Calculated properties

## Mn-Fe-Co-Ni compound Mn6Fe3Co2Ni (Cm, #8)
r2SCAN+rVV10 results
density of states within about 0.4 eV of the Fermi level: 1.268 states/eV per atom

## Mg-Cd-Y-Zn compound MgCdY6Zn4 (P4/mmm, #123)
HSE results
density of states within about 0.4 eV of the Fermi level: 0.662 states/eV per atom

## zirconium chromium nitride ZrCrN2 (P-6, #174)
GGA-PBEsol results
density of states within about 0.4 eV of the Fermi level: 0.451 states/eV per atom

## rubidium manganese selenide RbMnSe2 (C2/c, #15)
GGA-PBEsol results
density of states within about 0.4 eV of the Fermi level: 0.632 states/eV per atom
largest spin moment on one atom: 2.794 μB